Calculated properties

compound  space group  functional  plasma frequency [eV]  rms Fermi velocity [×10⁵ m/s]  resistivity times mean free path [×10⁻¹⁶ Ω m²]  lowest plasma frequency [eV]  highest plasma frequency [eV]  resistivity times mean free path along best axis [×10⁻¹⁶ Ω m²]
Sb11S18  P1  r2SCAN+rVV10  0.96  2.18  125  0.27  1.34  66.8
PtZn2  No. 63  r²SCAN  6.86  10.7  11.5  5.57  8.45  7.82
TiMn2As4  No. 12  r²SCAN  2.80  3.63  25.0  1.35  3.36  17.2
BiPd2F8  No. 12  r2SCAN+rVV10  1.80  4.15  62.7  0.09  3.11  21.0
Pd7GeSb2  No. 139  r²SCAN  3.79  6.57  23.8  3.76  3.81  23.1
CaZn3  No. 63  r²SCAN  5.40  6.72  12.4  4.53  6.50  9.30
CuAu6In  P4/mmm  r²SCAN  7.72  11.4  9.66  7.67  7.74  9.58
niobium indium carbide (Nb2InC)  No. 160  r²SCAN  4.33  4.99  14.7  2.53  4.99  11.2